{"compound": "Cu2SSe", "space_group": "P3m1, trigonal", "system": "(0001) in-plane biaxial strain of -2.25%, no out-of-plane cell relaxation", "method": "PBEsol", "DOS within ~0.4 eV of E_F [states/eV per atom]": 0.316, "total energy per atom referenced to zero strain [meV per atom]": 11.90, "mean in-plane stress (negative in compression) [GPa]": -4.749}
{"compound": "InAlSe3", "space_group": "R32", "method": "r²SCAN", "remark": "doubtful: it includes the strain energy of another functional's geometry", "formation energy [eV atom⁻¹]": -0.8}